N<sub>3</sub>PbZr<sub>4</sub> (P6<sub>3</sub>/mmc) by r2SCAN meta-GGA => volume per atom 14.9 Å³/atom
BiGdS<sub>3</sub> (Pnma) by r2SCAN meta-GGA => theoretical density 6.41 g/cc, signed distance to the hull of all other phases (positive above) 39 meV per atom, energy of cohesion 4.39 eV atom⁻¹